{"compound": "RbAgH2Br4", "space_group": "I222, orthorhombic", "system": "(010) slab, 12.1 Å slab", "method": "DFT-PBEsol", "ionization potential [eV]": 5.93}
{"compound": "Ga2SeS", "space_group": "Cm", "system": "sheet, 2 layers", "method": "r²SCAN+D4", "calculated energy band gap [eV]": 2.24}
{"compound": "InGaB4As6", "space_group": "Cm", "method": "DFT-PBEsol", "remark": "doubtful: it relaxed to a cell whose proportions differ from the given one's by over 8%", "calculated energy band gap [eV]": 0.18}
{"compound": "NiV2O6", "space_group": "C2/c", "system": "(001) surface, 10.6 Å film", "method": "r²SCAN+rVV10", "ionization potential [eV]": 7.99}
{"compound": "YPSe4", "space_group": "P-1", "system": "sheet, 1 layer", "method": "HLE17", "ionization potential [eV]": 7.49}
{"compound": "Ca2TiRh4As3", "space_group": "P-4m2, tetragonal", "system": "neutral native Rh interstitial (Rh_i), 30-atom supercell, referenced to the pure elements", "method": "BEEF-vdW", "remark": "doubtful: it includes the strain energy of another functional's geometry", "formation energy E_f [eV]": 1.63}
{"compound": "Sc2TaNbGe2", "space_group": "P-4m2, tetragonal", "system": "(001) slab, 7.4 Å slab", "method": "HSEsol", "remark": "doubtful", "D(E) averaged from about 0.2 eV below to about 0.2 eV above EF [states/eV per atom]": 0.571}
{"compound": "Au2CuSn3", "space_group": "C2/m, monoclinic", "method": "mTASK", "calculated energy band gap [eV]": 0.00}
{"compound": "C40 CrSi2", "space_group": "P6_222, hexagonal", "system": "Ir on the Si site (Ir_Si), 1 of 18 replaced", "method": "DFT (LDA)", "remark": "doubtful: it includes the strain energy of another functional's geometry", "substitutional energy [eV]": 1.83}
{"compound": "Zr5NbB5", "space_group": "C2/m", "method": "MACE-MPA-0 (machine-learned potential)", "G_VRH [GPa]": 82.38, "isotropic Young's modulus in the Voigt–Reuss–Hill (VRH) scheme [GPa]": 208.9, "highest Γ-point phonon frequency of the simulation cell [cm-1]": 469.5, "ν_VRH": 0.268, "longitudinal sound velocity vl (polycrystalline) [km s⁻¹]": 6.624, "shear sound speed (polycrystalline) [km s⁻¹]": 3.729}
{"compound": "Ga2Te5", "space_group": "I4/m, tetragonal", "method": "DFT-PBEsol", "C33 [GPa]": 65.84, "C44 [GPa]": 17.80, "ν_VRH": 0.160, "longitudinal sound velocity vl (polycrystalline) [km s⁻¹]": 2.835, "shear sound speed (polycrystalline) [km s⁻¹]": 1.803, "θD^el [K]": 189.7}
{"compound": "K2PbCr2O8", "space_group": "R-3m", "system": "neutral Pb-on-Cr antisite, 26-atom cell, from the pure elements", "method": "r²SCAN+rVV10", "remark": "doubtful: it includes the strain energy of another functional's geometry", "formation energy E_f [eV]": 9.97}
{"compound": "Pd3In", "space_group": "Pm-3m", "system": "Sb substituting for In, 1 in 8", "method": "r²SCAN+D3(BJ)-ATM", "D(E) averaged from about 0.4 eV below to about 0.4 eV above EF [states/eV per atom]": 0.659}
{"compound": "KRhF6", "space_group": "R-3m, rhombohedral", "system": "(11-20) slab, 3.8 Å slab", "method": "DFT-HSE06", "remark": "doubtful: this k-mesh is coarse for a metal", "electron affinity [eV]": 7.57}
{"compound": "TiPdNiGa", "space_group": "F-43m, cubic", "system": "(110) slab, 6.4 Å slab", "method": "vdW-DF-cx", "D(E) averaged from about 0.2 eV below to about 0.2 eV above EF [states/eV per atom]": 0.683}
{"compound": "Fe4GaAl5", "space_group": "P4/mmm", "system": "(110) surface, 6.2 Å film", "method": "DFT-PBEsol", "mean distance to the closest neighbouring atom [Å]": 2.456, "film thickness t from the outermost nuclear positions [Å]": 5.016, "shortest interatomic distance [Å]": 2.382}
{"compound": "Ag2HgGeSe4", "space_group": "I-42m, tetragonal", "method": "DFT-PBEsol", "calculated energy band gap [eV]": 0.00}
{"compound": "Sc2Te3", "space_group": "R-3c, rhombohedral", "system": "(0001) slab, 9.9 Å slab", "method": "DFT-PBEsol", "electron affinity [eV]": 4.77}
{"compound": "Y2Zn2In", "space_group": "P4/mbm, tetragonal", "system": "neutral Zn antisite on the In site (Zn_In), 30-atom supercell, referenced to the pure elements", "method": "PET-MAD-S 1.6 (machine-learned potential)", "formation energy E_f [eV]": 0.83}
{"compound": "Ge2Si2C", "space_group": "Imm2", "method": "SevenNet-l3i5 (machine-learned potential)", "remark": "doubtful: it relaxed to a cell whose proportions differ from the given one's by over 8%", "formation energy [eV atom⁻¹]": 0.30}
{"compound": "BiSO", "space_group": "I4/mmm", "system": "(100) surface, 3.9 Å film", "method": "MACE-MPA-0 (machine-learned potential)", "specific surface energy [J m-2]": 0.32}
{"compound": "Nb6MnRh", "space_group": "Pm-3, cubic", "method": "DFT-HSE06", "D(E) averaged from about 0.4 eV below to about 0.4 eV above EF [states/eV per atom]": 0.590}
{"compound": "RbLaS2", "space_group": "R-3m, rhombohedral", "system": "neutral vacant La site (Va_La), 28 atoms per supercell", "method": "DFT-PBEsol", "total magnetic moment per cell [Bohr magnetons]": 3, "maximum site-projected spin moment [Bohr magnetons]": 0.196}
{"compound": "GaNbO4", "space_group": "I4_1md, tetragonal", "system": "neutral vacant Ga site (Va_Ga), 36 atoms per supercell", "method": "GW (G0W0 from r²SCAN)", "calculated energy separation between the highest filled and lowest empty states [eV]": 1.346}
{"compound": "PtZn3", "space_group": "Pmmn, orthorhombic", "system": "(100) slab, 8.7 Å slab", "method": "optB88-vdW", "remark": "doubtful: it includes the strain energy of another functional's geometry", "specific surface energy [J m-2]": 1.28}
{"compound": "ZrMo2B4", "space_group": "C2/m", "method": "DFT-r2SCAN", "D(E) averaged from about 0.4 eV below to about 0.4 eV above EF [states/eV per atom]": 0.344}
{"compound": "Ta3Nb8", "space_group": "C2/m, monoclinic", "method": "DFT-r2SCAN", "D(E) averaged from about 0.4 eV below to about 0.4 eV above EF [states/eV per atom]": 1.354}
{"compound": "Pd3PtP2Te6", "space_group": "P-3m1", "method": "DFT-HSE06", "D(E) averaged from about 0.4 eV below to about 0.4 eV above EF [states/eV per atom]": 0.304}
{"compound": "ZrMo2O8", "space_group": "P-3m1", "method": "rev-vdW-DF2", "G_VRH [GPa]": 8.33, "isotropic Young's modulus in the Voigt–Reuss–Hill (VRH) scheme [GPa]": 22.93, "C13 [GPa]": 21.13, "C33 [GPa]": 13.73, "ν_VRH": 0.376}
{"compound": "Ti2Ag", "space_group": "I4/mmm, tetragonal", "system": "Si on the Ag site (Si_Ag), 1 of 9 replaced", "method": "DFT (LDA)", "D(E) averaged from about 0.4 eV below to about 0.4 eV above EF [states/eV per atom]": 0.938}
{"compound": "NbTi2Si2C5", "space_group": "P3m1, trigonal", "system": "Ga on the Si site (Ga_Si) (site 1 of 2), 1 of 8 replaced", "method": "r²SCAN+SOC", "D(E) averaged from about 0.4 eV below to about 0.4 eV above EF [states/eV per atom]": 0.278}
{"compound": "YSc3BiTe3", "space_group": "Amm2, orthorhombic", "method": "LAK", "D(E) averaged from about 0.4 eV below to about 0.4 eV above EF [states/eV per atom]": 0.661}